cleavage of the Zn–Te bond by HBr in water for the Zn(OH)(H2O)2-TeH cluster model of ZnTe, 3 further explicit waters, etchant at 1 mol/L, its parts already together, a path on which the metal first binds the new group; LC-ωPBE-D3(BJ)/SMD//B3LYP-D4 (remark: this method missed its lab check; includes the metal's uptake of water; the metal may hold too few waters); Gibbs energy of the reactant complex relative to the separated reactants (25 °C) -55.2 kJ/mol; Gibbs energy of the first transition state relative to the separated reactants (Zn-Br forms, 25 °C) -41.8 kJ/mol; Gibbs energy of the intermediate relative to the separated reactants (with the bond whole and a new group other than water on the metal, 25 °C) -73.8 kJ/mol; Gibbs energy of the second transition state relative to the separated reactants (Zn-Te breaks, 25 °C) -23.4 kJ/mol; Gibbs energy of the product complex relative to the separated reactants (25 °C) -31.5 kJ/mol
aqueous cleavage of the Ge-O bond of GeH(GeH3)2-OH (a cluster model of germanium) by water, 3 further explicit waters, in pure water, associative path; PBE0-D3(BJ)/SMD//B3LYP-D4 (remark: this method missed its lab check); Gibbs energy of the reactant complex relative to the separated reactants (25 °C) 8.7 kJ/mol; Gibbs energy of the intermediate relative to the separated reactants (adduct, 25 °C) 98.2 kJ/mol; Gibbs energy of the product complex relative to the separated reactants (25 °C) 7.3 kJ/mol
the aqueous oxidation of the Si-Si bond of SiH(OSiH3)(SiH3)-SiH3 (a cluster model of silicon's native oxide) by H2O2 with HCl, 3 further explicit waters, etchant at 1 mol/L, its parts already together, one-step oxidation; PBE0-D3(BJ)/SMD//B3LYP-D4 (remark: this method missed its lab check); Gibbs energy of the reactant complex relative to the separated reactants (25 °C) 28.7 kJ/mol; Gibbs energy of the transition state relative to the separated reactants (2 Si-O bonds form, Si-Si breaks, O-O breaks and 2 H transfers, 25 °C) 107.1 kJ/mol; Gibbs energy of the product complex relative to the separated reactants (25 °C) -477.3 kJ/mol
breaking of the Si-Ge bond in a cluster model of SiGe, SiH(GeH3)(OH)-GeH3, by HF with H3O⁺ participation in the aqueous phase, 3 further explicit waters, etchant at 1 mol/L, its parts already together, associative path; ωB97M-V/SMD//B3LYP-D4 (remark: this method missed its lab check); Gibbs energy of the reactant complex relative to the separated reactants (25 °C) 21.1 kJ/mol; Gibbs energy of the first transition state relative to the separated reactants (Si-F forms and 2 H transfers, 25 °C) 41.0 kJ/mol; Gibbs energy of the intermediate relative to the separated reactants (adduct, 25 °C) 15.0 kJ/mol; Gibbs energy of the second transition state relative to the separated reactants (Si-Ge breaks and 2 H transfers, 25 °C) 90.5 kJ/mol; Gibbs energy of the product complex relative to the separated reactants (25 °C) -88.9 kJ/mol
cleavage of the Si-H bond of SiH(GeH3)2-H (a cluster model of SiGe) by F⁻ with NH4⁺ in aqueous solution, 3 further explicit waters, etchant at 1 mol/L, its parts already together, associative path; LC-ωPBE-D3(BJ)/SMD//B3LYP-D4 (remark: this method missed its lab check); Gibbs energy of the reactant complex relative to the separated reactants (25 °C) 25.2 kJ/mol; Gibbs energy of the first transition state relative to the separated reactants (Si-F forms, 25 °C) 70.1 kJ/mol; Gibbs energy of the intermediate relative to the separated reactants (adduct, 25 °C) 60.4 kJ/mol; Gibbs energy of the second transition state relative to the separated reactants (Si-H breaks and H transfer, 25 °C) 103.4 kJ/mol; Gibbs energy of the product complex relative to the separated reactants (25 °C) -1.1 kJ/mol
oxidative attack of aqueous H2O2, accompanied by the H3O⁺ ion, on the In–P bond of the In(OH)2(H2O)-PH2 cluster representing InP, 3 further explicit waters, etchant at 1 mol/L, its parts already together, multistep oxidation; ωB97M-V/SMD//B3LYP-D4 (remark: this method missed its lab check; includes the metal's uptake of water; the metal may hold too few waters); Gibbs energy of the reactant complex relative to the separated reactants (25 °C) -61.9 kJ/mol; Gibbs energy of the third transition state relative to the separated reactants (In-O forms and In-P breaks, 25 °C) -342.9 kJ/mol
Ge-H bond scission in GeH3-H by HF2⁻ with NH4⁺ in water, 3 further explicit waters, etchant at 1 mol/L, its parts already together, direct path with no adduct; PBE0-D3(BJ)/SMD//B3LYP-D4 (remark: this method missed its lab check); Gibbs energy of the reactant complex relative to the separated reactants (25 °C) 28.3 kJ/mol; Gibbs energy of the transition state relative to the separated reactants (Ge-F forms, Ge-H breaks and H transfer, 25 °C) 121.5 kJ/mol; Gibbs energy of the product complex relative to the separated reactants (25 °C) 24.9 kJ/mol
the aqueous cleavage of the Si-N bond of SiF3-NHSiF3 (a cluster model of silicon nitride) by water (helped by H3PO4), 3 further explicit waters, etchant at 1 mol/L, associative path; r2SCAN-D4/SMD//B3LYP-D4 (remark: this method missed its lab check); Gibbs energy of the reactant complex relative to the separated reactants (25 °C) 13.3 kJ/mol; Gibbs energy of the first intermediate relative to the separated reactants (adduct, 25 °C) -10.1 kJ/mol; Gibbs energy of the second transition state relative to the separated reactants (Si-O forms and H transfer, 25 °C) 25.8 kJ/mol; Gibbs energy of the second intermediate relative to the separated reactants (adduct, 25 °C) 2.8 kJ/mol; Gibbs energy of the third transition state relative to the separated reactants (2 H transfers, 25 °C) 19.3 kJ/mol; Gibbs energy of the third intermediate relative to the separated reactants (adduct, 25 °C) -19.9 kJ/mol
aqueous cleavage of the Si-C bond of Si(OH)2F-CH2SiH3 (a cluster model of SiC or SiCO) by HF with H3O⁺, 3 further explicit waters, etchant at 1 mol/L, its parts already together, associative path; ωB97M-V/SMD//B3LYP-D4 (remark: this method missed its lab check); Gibbs energy of the reactant complex relative to the separated reactants (25 °C) 28.7 kJ/mol; Gibbs energy of the first transition state relative to the separated reactants (Si-F forms and H transfer, 25 °C) 56.7 kJ/mol; Gibbs energy of the intermediate relative to the separated reactants (adduct, 25 °C) 38.4 kJ/mol; Gibbs energy of the second transition state relative to the separated reactants (Si-C breaks and H transfer, 25 °C) 149.2 kJ/mol; Gibbs energy of the product complex relative to the separated reactants (25 °C) -68.7 kJ/mol
the aqueous cleavage of the Si-O bond of Si(CH2Cl)(CH3)2-OSiH3 (a cluster model of a silylated oxide or low-k film) by HF, 3 further explicit waters, etchant at 1 mol/L, associative path; LC-ωPBE-D3(BJ)/SMD//B3LYP-D4 (remark: this method missed its lab check); Gibbs energy of the reactant complex relative to the separated reactants (25 °C) 30.3 kJ/mol; Gibbs energy of the intermediate relative to the separated reactants (adduct, 25 °C) 104.6 kJ/mol; Gibbs energy of the product complex relative to the separated reactants (25 °C) 26.2 kJ/mol
silicon nitride wet-etch step in which water, aided by H3PO4, cleaves the Si–N bond of Si(NH2)2-NH in the ring cluster model Si(NH2)2NH(SiH2NH)3 in aqueous solution, 3 further explicit waters, etchant at 1 mol/L, associative path; r2SCAN-D4/SMD//B3LYP-D4 (remark: this method missed its lab check); Gibbs energy of the reactant complex relative to the separated reactants (25 °C) -12.2 kJ/mol; Gibbs energy of the first transition state relative to the separated reactants (Si-O forms, 25 °C) 19.0 kJ/mol; Gibbs energy of the first intermediate relative to the separated reactants (adduct, 25 °C) -35.1 kJ/mol; Gibbs energy of the second transition state relative to the separated reactants (2 H transfers, 25 °C) -29.9 kJ/mol; Gibbs energy of the second intermediate relative to the separated reactants (adduct, 25 °C) -55.3 kJ/mol; Gibbs energy of the third transition state relative to the separated reactants (Si-O forms, 25 °C) -8.4 kJ/mol
cleavage of the Si–N bond by aqueous H2PO4⁻ in the Si(CH2SiH3)(OH)2-NHSiH3 cluster model of SiCN, 3 further explicit waters, etchant at 1 mol/L, associative path; r2SCAN-D4/SMD//B3LYP-D4 (remark: this method missed its lab check); Gibbs energy of the reactant complex relative to the separated reactants (25 °C) 6.1 kJ/mol; Gibbs energy of the first transition state relative to the separated reactants (Si-O forms, 25 °C) 54.3 kJ/mol; Gibbs energy of the intermediate relative to the separated reactants (adduct, 25 °C) 4.5 kJ/mol; Gibbs energy of the product complex relative to the separated reactants (25 °C) -38.4 kJ/mol
Si–N bond cleavage in Si(CH2SiH3)(OH)2-NHSiH3 (a cluster model of SiCN) by aqueous F⁻ in the presence of NH4⁺, 3 further explicit waters, etchant at 1 mol/L, its parts already together, associative path; LC-ωPBE-D3(BJ)/SMD//B3LYP-D4 (remark: this method missed its lab check); Gibbs energy of the reactant complex relative to the separated reactants (25 °C) 22.7 kJ/mol; Gibbs energy of the first transition state relative to the separated reactants (Si-F forms, 25 °C) 55.5 kJ/mol; Gibbs energy of the first intermediate relative to the separated reactants (adduct, 25 °C) 44.5 kJ/mol; Gibbs energy of the second transition state relative to the separated reactants (H transfer, 25 °C) 53.8 kJ/mol; Gibbs energy of the second intermediate relative to the separated reactants (adduct, 25 °C) 35.1 kJ/mol; Gibbs energy of the third intermediate relative to the separated reactants (adduct, 25 °C) 40.4 kJ/mol
acid hydrolysis of the Si–O bond in the SiO2 cluster model SiF3-OSi(OH)3 by aqueous H3O⁺, 2 further explicit waters, etchant at 1 mol/L, associative path; LC-ωPBE-D3(BJ)/SMD//B3LYP-D4 (remark: this method missed its lab check; probably too high, as the hydronium must stay beside the bond); Gibbs energy of the reactant complex relative to the separated reactants (25 °C) 26.3 kJ/mol; Gibbs energy of the first transition state relative to the separated reactants (Si-O forms, 25 °C) 49.8 kJ/mol; Gibbs energy of the first intermediate relative to the separated reactants (adduct, 25 °C) 40.2 kJ/mol; Gibbs energy of the second transition state relative to the separated reactants (Si-O forms, 25 °C) 70.7 kJ/mol; Gibbs energy of the second intermediate relative to the separated reactants (adduct, 25 °C) 60.9 kJ/mol; Gibbs energy of the third intermediate relative to the separated reactants (adduct, 25 °C) 55.8 kJ/mol
aqueous cleavage of the Ge-Si bond of Ge(OH)-Si at a corner of a ten-atom cage cut from silicon and capped with H, as on a (111) face, with Si elsewhere (a cluster model of SiGe) by F⁻, 3 further explicit waters, etchant at 1 mol/L, direct path with no adduct; LC-ωPBE-D3(BJ)/SMD//B3LYP-D4 (remark: this method missed its lab check); Gibbs energy of the reactant complex relative to the separated reactants (25 °C) 27.8 kJ/mol; Gibbs energy of the transition state relative to the separated reactants (Ge-F forms, Ge-Si breaks and H transfer, 25 °C) 167.5 kJ/mol; Gibbs energy of the product complex relative to the separated reactants (25 °C) 50.0 kJ/mol
aqueous cleavage of the Si-O bond of Si(OH)2-O in the ring Si(OH)2O(SiH2O)2 (a cluster model of strained SiO2) by two HF, 3 further explicit waters, etchant at 1 mol/L, its parts already together, associative path; ωB97M-V/C-PCM//B3LYP-D4 (remark: this method missed its lab check); Gibbs energy of the reactant complex relative to the separated reactants (25 °C) 35.9 kJ/mol; Gibbs energy of the first transition state relative to the separated reactants (Si-F forms, 25 °C) 65.6 kJ/mol; Gibbs energy of the intermediate relative to the separated reactants (adduct, 25 °C) 54.1 kJ/mol; Gibbs energy of the second transition state relative to the separated reactants (Si-O breaks and 3 H transfers, 25 °C) 60.0 kJ/mol; Gibbs energy of the product complex relative to the separated reactants (25 °C) 1.8 kJ/mol